crystal; case; method; density of states within about 0.2 eV of the Fermi level [states/eV per atom]
Ca2RhZn3; (10-10) film, about 9 Å thick (on the ordered crystal's own axes), with Y for the outermost Ca; DFT-PBEsol; 0.701